First-principles data

Formula & System & Theory & a-axis length [Å] & b-axis length [Å] & Cell length c [Å] & ⟨dNN⟩ (dopant site, 6-fold coordination) [Å] & Lattice volume change on a per-atom basis [%] \\
\hline
high-temperature clinoenstatite (MgSiO3) & zinc-for-magnesium substitution (Zn_{Mg}) (site 2 of 2), sublattice concentration 1/8 & r2SCAN & 10.08 & 8.715 & 5.311 & 2.114 & 0.444 \\